Simulation summary

- ordered Li4Sr0.5Ca0.5B2O6 [P2/m], +1.5% [001]/[010] shear strain: GGA-PBE energy relative to the unstrained cell 0.214 meV/atom, shear stress 0.406 GPa
- Pd (palladium), biaxial ε_∥ = -2%, (001) plane: MACE-MPA-0 (machine-learned potential) energy relative to the unstrained cell 5.096 meV/atom, mean in-plane stress, positive in tension -2.812 GPa
- SnGeSi [P-3m1], uniaxial strain ∥ [11-20]: -2.25%, transverse dimensions constant: PET-OMAD-S (machine-learned potential) energy relative to the unstrained cell 4.216 meV/atom, uniaxial stress, positive in tension -2.410 GPa
- ordered Ge0.25Si0.75O2 [P2/m], [100] axis strained uniaxially by -2.4%: GGA-PBE energy relative to the unstrained cell 4.320 meV/atom, uniaxial stress, positive in tension -6.568 GPa